NaBiSe₂ (sodium bismuth selenide) (space group P4/mmm, #123) by revPBE -> calculated band gap 0.00 eV
ordered Cd₀.₇₅Zn₀.₂₅Se (space group Cm, #8), +2% biaxial strain in the (010) plane by Stillinger-Weber (force field) -> energy relative to the unstrained cell 7.309 meV/atom, mean in-plane stress, positive in tension 2.183 GPa
FeSbS₂Te₂ (space group P-6m2, #187) by r²SCAN (remark: doubtful: it includes the strain energy of another functional's geometry) -> energy of formation 0.14 eV per atom
Pb₂HfTiO₆ (lead hafnium titanium oxide) (space group P4/mmm, #123) by r2SCAN+rVV10 -> volume 13.1 Å³ per atom